First-principles data

r²SCAN predicts that the (112) surface of tetragonal ordered Hf$_{0.5}$Zr$_{0.5}$CoSb (P$\bar{4}$m2, No. 115) (no spin) has a surface energy γ of 1.90 J m⁻².
r2SCAN+rVV10 predicts that the (201) surface of tetragonal Be$_3$Cu$_2$Te$_4$ (P$\bar{4}$m2, No. 115) (remark: perhaps lowered by a distortion) has a surface energy γ of 0.43 J m⁻².
r²SCAN predicts that the (41$\bar{5}$0) surface of rhombohedral Nb$_6$Zr (R$\bar{3}$, No. 148) has a surface energy γ of 2.07 J m⁻².
r²SCAN predicts that the (2-21) surface of Mg4Zr13O30 (P-1) has a surface energy γ of 0.97 J m⁻².
r²SCAN gives the (001) surface of triclinic ordered Hf$_{0.875}$Ti$_{0.125}$O$_2$ (P1, No. 1) a surface energy γ of 1.51 J m⁻².
r²SCAN predicts that the (111) surface of orthorhombic CaPb$_5$ (Cmmm, No. 65) has a surface energy γ of 0.40 J m⁻².
r²SCAN predicts that the (100) surface of CaC2 (Pa-3) has a surface energy γ of 0.43 J m⁻².
r²SCAN gives the (110) surface of monoclinic KLuO$_8$W$_2$ a surface energy γ of 0.68 J m⁻².